Calculated properties

ZnTe (space group F-43m), perfect 60° dislocation, Burgers vector 1/2⟨110⟩, line along ⟨110⟩, glide plane (111), core structure: glide set, with a 5/7 ring and a single period, dipole array with cores 21 Å apart | r2SCAN (remark: not checked against measurements; the cell has little or no gap, so it may not be converged) | d_min(Zn-Te) at the Zn core 2.58 Å | maximum Zn–Te bond length at the Zn core 2.91 Å | length of the Zn-Zn bond at the Zn dislocation core 2.33 Å